Relaxed structures from a DFT study of the etch step (*Si)GeF3 → *SiF + GeF2(g) (GeF2 leaving) on Si(111), with one H on each top Si atom

They can include metastable forms, forms that only their symmetry keeps from distorting, and reference structures, such as a clean host or a free molecule. Many lattices were held, and may come from another functional. Learned potentials proposed many of the starting structures, and made any amorphous part.

A slab (3 F, 1 Ge, 17 H and 54 Si atoms), relaxed in r2SCAN+rVV10 with the first 27 atoms held:
75
Lattice="11.531 0 0 -5.7655 9.9861 0 0 0 25" pbc="T T F"
H 1.922 1.11 6
H 5.765 1.11 6
H 9.609 1.11 6
H 0 4.438 6
H 3.844 4.438 6
H 7.687 4.438 6
H -1.922 7.767 6
H 1.922 7.767 6
H 5.766 7.767 6
Si 1.922 1.11 7.496
Si 5.765 1.11 7.496
Si 9.609 1.11 7.496
Si 0 4.438 7.496
Si 3.844 4.438 7.496
Si 7.687 4.438 7.496
Si -1.922 7.767 7.496
Si 1.922 7.767 7.496
Si 5.766 7.767 7.496
Si 0 0 8.28
Si 3.844 0 8.28
Si 7.687 0 8.28
Si -1.922 3.329 8.28
Si 1.922 3.329 8.28
Si 5.766 3.329 8.28
Si -3.844 6.657 8.28
Si 0 6.657 8.28
Si 3.844 6.657 8.28
Si 0 0 10.628
Si 7.689 0 10.629
Si -1.921 3.327 10.629
Si 1.919 3.326 10.629
Si 5.771 3.326 10.629
Si -3.836 6.66 10.626
Si -0.004 6.66 10.625
Si 3.845 6.661 10.629
Si -1.921 9.979 10.625
Si 0 2.217 11.42
Si 3.845 2.212 11.401
Si 7.691 2.217 11.422
Si -1.919 5.545 11.416
Si 1.919 5.55 11.401
Si 5.773 5.55 11.402
Si -3.844 8.877 11.416
Si 0.003 8.877 11.416
Si 3.846 8.878 11.421
Si 3.845 2.182 13.75
Si 1.89 5.566 13.749
Si 0 2.217 13.772
Si 7.691 2.217 13.774
Si -1.92 5.548 13.766
Si 5.798 5.565 13.751
Si -3.841 8.875 13.765
Si 0 8.875 13.765
Si 3.846 8.878 13.772
Si 3.844 4.437 14.385
Si 1.917 1.104 14.539
Si 5.775 1.104 14.54
Si 9.612 1.108 14.541
Si -0.004 4.432 14.539
Si 7.697 4.434 14.54
Si -1.92 7.766 14.529
Si 1.924 7.774 14.538
Si 5.768 7.774 14.539
H 1.934 1.105 16.031
H 5.756 1.098 16.032
H 9.614 1.107 16.035
H 0.01 4.447 16.031
H 7.69 4.45 16.032
H -1.919 7.766 16.023
H 1.914 7.757 16.03
H 5.777 7.758 16.031
Ge 3.857 4.419 16.748
F 5.23 3.633 17.448
F 2.508 3.616 17.476
F 3.858 5.988 17.478

A slab (3 F, 1 Ge, 17 H and 54 Si atoms), relaxed in r2SCAN+rVV10 with the first 27 atoms held:
75
Lattice="11.531 0 0 -5.7655 9.9861 0 0 0 25" pbc="T T F"
H 1.922 1.11 6
H 5.765 1.11 6
H 9.609 1.11 6
H 0 4.438 6
H 3.844 4.438 6
H 7.687 4.438 6
H -1.922 7.767 6
H 1.922 7.767 6
H 5.766 7.767 6
Si 1.922 1.11 7.496
Si 5.765 1.11 7.496
Si 9.609 1.11 7.496
Si 0 4.438 7.496
Si 3.844 4.438 7.496
Si 7.687 4.438 7.496
Si -1.922 7.767 7.496
Si 1.922 7.767 7.496
Si 5.766 7.767 7.496
Si 0 0 8.28
Si 3.844 0 8.28
Si 7.687 0 8.28
Si -1.922 3.329 8.28
Si 1.922 3.329 8.28
Si 5.766 3.329 8.28
Si -3.844 6.657 8.28
Si 0 6.657 8.28
Si 3.844 6.657 8.28
Si 0 0.003 10.628
Si 3.846 0.004 10.633
Si -1.917 3.326 10.626
Si 1.924 3.323 10.635
Si 5.765 3.321 10.63
Si -3.839 6.661 10.618
Si 0.002 6.655 10.627
Si 3.841 6.659 10.627
Si 1.923 9.984 10.626
Si 0.002 2.219 11.429
Si 3.845 2.222 11.445
Si 7.692 2.217 11.41
Si -1.923 5.546 11.4
Si 1.925 5.542 11.42
Si 5.769 5.547 11.386
Si -3.843 8.877 11.405
Si 0.003 8.873 11.411
Si 3.846 8.877 11.414
Si -1.924 5.551 13.742
Si 5.788 5.557 13.728
Si -3.841 8.878 13.748
Si 0.005 2.219 13.784
Si 3.847 2.194 13.819
Si 7.692 2.211 13.756
Si 1.903 5.547 13.78
Si 0 8.871 13.758
Si 3.846 8.877 13.764
Si 5.791 1.092 14.543
Si 9.612 1.108 14.531
Si -0.023 4.441 14.539
Si 7.694 4.432 14.509
Si 3.862 4.452 14.461
Si -1.924 7.764 14.515
Si 1.924 7.771 14.527
Si 5.772 7.767 14.513
Si 1.91 1.09 14.558
H 1.891 1.01 16.043
H 5.838 1.059 16.031
H 9.597 1.102 16.025
H -0.088 4.492 16.025
H 7.686 4.45 16.003
H 5.78 7.749 16.008
H -1.927 7.758 16.009
H 1.918 7.775 16.022
F 3.986 4.596 16.126
F 1.771 3.361 17.194
F 4.07 2.161 17.478
Ge 3.289 3.632 18.067
